crystal	symmetry	theory	electron effective mass [m_e]
Pb2(HF2)F3	Cmcm	r2SCAN+rVV10	0.83
CuBi2AgO2Se2	P-4m2	DFT-r2SCAN	0.23
LaTaON2	P21/c	DFT-r2SCAN	0.76
Hg3LiCs2F12	R-3	DFT-r2SCAN	35.00
Ag2BaTe2	P-3m1	r2SCAN+rVV10	0.16
AcGeMoO6	P312	r2SCAN+U	6.40
NaMnBr3	Ama2	r2SCAN+U+rVV10	0.63
In3SbSe6	P21/m	r2SCAN+rVV10	0.62